Computed values

At the vdW-DF3-opt2 level, Ir3Ge [I4/mcm, no. 140] shows a DOS near EF (about ±0.4 eV) of 0.651 states/eV per atom.